Interstitial W in monoclinic HfO2 (P21/c) (charge +1, spin 1/2, about C1 symmetry, nucleus: O with 1 W at 2.10 Å and 3 Hf at 2.10 to 2.19 Å, 2.1 Å from the atom with the most spin, mean of 2 alike) was studied in DD-PBE0 on HSE06 geometries, where its ¹⁷O Fermi contact term equals -0.48 MHz, its anisotropic part b of the ¹⁷O hyperfine interaction (A∥ = a_iso + 2b) equals -3.36 MHz, its ¹⁷O quadrupole coupling constant equals -2.61 MHz and its spin-up minus spin-down electron count in the atom's Voronoi cell equals 0.028 electrons.

A vacancy of Si next to interstitial H in α-quartz SiO2 (P3221) (charge -2, spin 1/2, about C1 symmetry, nucleus: O with 1 H at 1.40 Å and 1 Si at 1.55 Å, 2.77 Å from the atom with the most spin) was studied in DD-PBE0 on HSE06 geometries, where its ¹⁷O Fermi contact term equals -5.97 MHz, its anisotropic part b of the ¹⁷O hyperfine interaction (A∥ = a_iso + 2b) equals -2.40 MHz, its ¹⁷O quadrupole coupling constant equals -2.93 MHz and its spin-up minus spin-down electron count in the atom's Voronoi cell equals 0.011 electrons.

An O-on-C substitution neighboring an O-on-C substitution (OC–OC) in 4H-SiC (P6_3mc) (4H polytype, charge -1, spin 1/2, on the hexagonal site of C and the hexagonal site of C, about C1 symmetry, nucleus: O with 3 Si at 1.67 to 1.92 Å, part of the defect, 1.86 Å from the atom with the most spin) was studied in PBEsol on HSE06 geometries, where its ¹⁷O Fermi contact term equals -7.59 MHz, its anisotropic part b of the ¹⁷O hyperfine interaction (A∥ = a_iso + 2b) equals -3.09 MHz, its ¹⁷O quadrupole coupling constant equals 3.57 MHz and its spin-up minus spin-down electron count in the atom's Voronoi cell equals 0.024 electrons.

Within PBEsol on HSE06 geometries, interstitial O in α-Al2O3 (R-3c) (charge +1, spin 1/2, about C1 symmetry, nucleus: O with 4 Al at 1.88 to 1.94 Å, 2.3 Å from the atom with the most spin) is found to have a ¹⁷O Fermi contact term of -5.08 MHz, an anisotropic part b of the ¹⁷O hyperfine interaction (A∥ = a_iso + 2b) of -7.81 MHz, a ¹⁷O quadrupole coupling constant of -2.48 MHz and a spin-up minus spin-down electron count in the atom's Voronoi cell of 0.044 electrons.

A Fe-on-Zr substitution (FeZr) in monoclinic ZrO2 (P2_1/c) (charge +2, spin 3, about C1 symmetry, nucleus: O with 1 Fe at 1.80 Å and 2 Zr at 2.18 to 2.21 Å, 1.8 Å from the atom with the most spin) was studied in HSE06, where its ¹⁷O Fermi contact term equals -4.86 MHz, its anisotropic part b of the ¹⁷O hyperfine interaction (A∥ = a_iso + 2b) equals -3.40 MHz, its ¹⁷O quadrupole coupling constant equals -4.95 MHz, its EFG asymmetry (V_xx − V_yy)/V_zz equals 0.24, its spin-up minus spin-down electron count in the atom's Voronoi cell equals 0.131 electrons and its spin-up minus spin-down s occupation in the atom's PAW sphere equals 0.004 electrons.

An O interstitial (O(i)) in β-Ga2O3 (charge -1, spin 1/2, about Ci symmetry, nucleus: O with 3 Ga at 1.87 to 1.93 Å and 1 O at 2.13 Å, 2.13 Å from the atom with the most spin, mean of 2 alike) was studied in r2SCAN on HSE06 geometries (remark: this charge is never the stable one; in a test radical the isotropic part was over 25% off the all-electron value), where its ¹⁷O Fermi contact term equals -57.5 MHz and its anisotropic part b of the ¹⁷O hyperfine interaction (A∥ = a_iso + 2b) equals -31.9 MHz.

An Al-on-Si substitution (AlSi) in hafnon (HfSiO4) (charge 0, spin 1/2, about Cs symmetry, nucleus: O with 1 Al at 1.82 Å and 2 Hf at 2.20 to 2.35 Å, with the most spin) was studied in HSE06 (remark: a lower, rearranged state exists), where its ¹⁷O Fermi contact term equals -47.6 MHz, its anisotropic part b of the ¹⁷O hyperfine interaction (A∥ = a_iso + 2b) equals -125 MHz, its ¹⁷O quadrupole coupling constant equals -14.5 MHz, its EFG asymmetry (V_xx − V_yy)/V_zz equals 0.18, its spin-up minus spin-down electron count in the atom's Voronoi cell equals 0.844 electrons and its spin-up minus spin-down s occupation in the atom's PAW sphere equals 0.012 electrons.

A Re-on-Ga substitution (ReGa) in ZnGaInO4 (P2/m) (Ga and Zn ordered in rows, charge +3, spin 1/2, about Cs symmetry, nucleus: O with 1 Re at 1.87 Å and 3 In at 2.34 to 2.38 Å, 1.87 Å from the atom with the most spin) was studied in PBEsol on HSE06 geometries, where its ¹⁷O Fermi contact term equals -1.88 MHz, its anisotropic part b of the ¹⁷O hyperfine interaction (A∥ = a_iso + 2b) equals -13.4 MHz, its ¹⁷O quadrupole coupling constant equals 2.08 MHz and its spin-up minus spin-down electron count in the atom's Voronoi cell equals 0.086 electrons.

Within r2SCAN on HSE06 geometries, a Fe-on-Ti substitution (FeTi) in rutile (TiO2) (charge 0, spin 2, about D2h symmetry, nucleus: O with 2 Ti at 1.88 to 1.89 Å and 1 Fe at 2.05 Å, 2.05 Å from the atom with the most spin, mean of 2 alike) (remark: in a test radical the isotropic part was over 25% off the all-electron value) is found to have a ¹⁷O Fermi contact term of -18.0 MHz and an anisotropic part b of the ¹⁷O hyperfine interaction (A∥ = a_iso + 2b) of -2.52 MHz.

Within PBEsol on HSE06 geometries, an Au-on-Zn substitution (AuZn) in ZnO (charge 0, spin 1/2, about Cs symmetry, nucleus: O with 4 Zn at 1.98 Å, 3.23 Å from the atom with the most spin) (remark: rough, as it's sensitive to the k-mesh) is found to have a ¹⁷O Fermi contact term of -12.4 MHz and an anisotropic part b of the ¹⁷O hyperfine interaction (A∥ = a_iso + 2b) of -1.05 MHz.

Within PBEsol on HSE06 geometries, an O vacancy defect (VO) in zircon (ZrSiO4) (charge -1, spin 1/2, about Cs symmetry, nucleus: O with 1 Si at 1.63 Å and 2 Zr at 2.14 to 2.26 Å, 3.98 Å from the atom with the most spin, mean of 2 alike) is found to have a ¹⁷O Fermi contact term of -11.0 MHz, an anisotropic part b of the ¹⁷O hyperfine interaction (A∥ = a_iso + 2b) of -0.94 MHz and a spin-up minus spin-down electron count in the atom's Voronoi cell of 0.019 electrons.